[HISS] an O vacancy near the interface of Al2O3 on GaN(0001), 2.7 Å into the amorphous Al2O3 from interface 1, the Ga face, (0001), of GaN against Al2O3 (remark: one site in one model; one charge is only metastable; includes a wider rearrangement of the stack; the carrier is trapped on other atoms nearby; a lower structure may be missing; the same calculation in HSE06 missed its lab check): transition level above valence band of GaN (+2/+1) = 4.69 eV
[r2SCAN] near-interface V_N–F defect in the SiO2/GaN(1-100) stack, 0.5 angstroms inside the GaN from interface 1 (remark: one site in one model; a metastable level in HSE06; the same calculation in HSE06 missed its lab check): transition level above valence band of GaN (+2/+1) = 1.27 eV, transition level above valence band of GaN (+1/0) = 1.07 eV
[HISS] Ga dangling bond (backed by three N) with added NH2 near the interface of Al2SiO5 on GaN(0001), depth 0.8 Å in the GaN, Ga-polar (0001) face against Al2SiO5, interface 1 (remark: one site in one model; a metastable level in HSE06; a lower structure may be missing; the passivant also bonds to other atoms; its depth differs with its charge; the same calculation in HSE06 missed its lab check): transition level above valence band of GaN (+2/+1) = 1.53 eV, transition level above valence band of GaN (+1/0) = 0.78 eV